LaY$_{2}$LuO$_{6}$ (P3m1), (11$\bar{2}$0) surface plane, t$_{film}$ = 5.5 Å | HSE06@PBE | ionization potential: 5.30 eV
ordered Sn$_{0.1875}$Si$_{0.1875}$Ge$_{0.625}$ (Imm2), neutral H interstitial ($\mathrm{H_{i}}$), 32-atom supercell, referenced to the pure elements | GGA-PBE | defect formation energy: 1.07 eV
bcc Fe | r²SCAN | density of electronic states g(E) within roughly 0.2 eV on either side of the Fermi level: 0.726 states/eV per atom | average Fermi velocity: 4.424 10⁵ m/s | spin polarization near E$_{F}$: -66.65 % | largest single-site spin moment (m$_{max}$): 2.646 Bohr magnetons; vs experiment: ordered moment 2.22 μB (bcc, for Fe, polarised neutron diffraction)
rosiaite (PbSb$_{2}$O$_{6}$), (11$\bar{2}$0) surface plane, t$_{film}$ = 10.8 Å | WC (remark: doubtful: it includes the strain energy of another functional's geometry) | surface energy γ: 1.17 J/m²
C54 TiGe$_{2}$, (010) surface plane, t$_{film}$ = 6.4 Å | DFT-LDA | electron work function: 4.82 eV
ZnMgSeTe (P3m1), neutral Te vacancy (VTe), 36-atom supercell, referenced to the pure elements | SevenNet-l3i5 (machine-learned potential) | defect formation energy: 2.41 eV
CdZn4S3Te2 (R3m), (11-20) surface, 8.3 Å film | PET-MAD-S 1.6 (machine-learned potential) | surface energy γ: 0.29 J/m²
TaNbAsP (Imm2), (010) surface, 8.5 Å film | GGA-PBEsol | density of electronic states g(E) within roughly 0.2 eV on either side of the Fermi level: 0.707 states/eV per atom